Calculated properties

According to LDA, UCo₄Pb (F4̄3m, cubic) has a ΔEf of 0.02 eV atom⁻¹.
According to PET-OMat-S (machine-learned potential), Hf₅AgIn₄ (P4/mmm, tetragonal) has an average volume per atom of 21.2 Å³/atom.